First-principles data

According to r²SCAN, KTcO3 (space group Pm-3m) has an average volume per atom of 11.7 Å³ per atom.
At the GW (G0W0 from HSE06) level, Mo6SrSe5S (space group Pm) (start: HSE06) shows a calculated E_g of 0.00 eV.
At the r2SCAN+U level, BaYNiO4 (space group P21/c) shows an average volume per atom of 14.8 Å³ per atom.
At the r²SCAN level, Mo2ThInN5 (space group R3) shows a magnetization M of 0.00 μ_B/atom.
At the r²SCAN level, Zr7C2 (space group P3) shows a calculated E_g of 0.00 eV.
At the r²SCAN level, FeGa2Al6 (space group P-62m) shows a maximum local magnetic moment of 0.93 μB, a net magnetization of 0.00 T, a Fermi-level spin polarization magnitude of 0.00 % and a min(E_non-FM) − E_FM of -18 meV per magnetic atom.
At the r²SCAN level, BiRhScLi (space group F-43m) shows a G-modulus of 44 GPa and a Young's modulus (Y) of 115 GPa.
At the r2SCAN+rVV10 level, Ti2NiTe5 (space group C2/m) shows an average volume per atom of 26.5 Å³ per atom.